At the r2SCAN+rVV10 level, a C atom (bonded to H and 2 C, and to Al of the surface; one of 2 alike) of adsorbed HfCp(NMe2)3 (with a ligand detached from its metal) on clean AlN(10-10) surface (areal coverage of 0.59 per square nanometer) (remark: partly dissociated, with a bond stretched by over 18%; at best metastable, as a reacted form is lower) shows a C-H bond distance of 1.10 angstrom, a lower end of the C–C bond-length range of 1.41 angstrom, a maximum bond distance r_max(C–C) of 1.47 angstrom, a C(adsorbate)-Al(surface) bond distance of 2.21 angstrom and a z − z(top heavy atom of the adsorbate-free surface) of 1.9 angstrom.